Calculated properties

H2 adsorbed on Rh(211) precovered with 2.8 CH2CHCH2 per nm², 1.07 nm² cell / rev-vdW-DF2 (remark: an adsorbed state may be short-lived; it may split as it lands) / net Bader charge of the adsorbate: -0.01 e / work function change upon adsorption, ΔΦ: -0.05 eV / highest harmonic wavenumber of the adsorbate: 2244 1/cm
HCOO_ad on the molybdenum (321) facet already bearing Cp ligands at a surface density of 2.4 nm⁻², 1.67 nm² cell / rev-vdW-DF2 (remark: the layer has a lower arrangement that the search missed) / net Bader charge of the adsorbate: -1.39 e / work function change upon adsorption, ΔΦ: 0.05 eV / highest harmonic wavenumber of the adsorbate: 2952 1/cm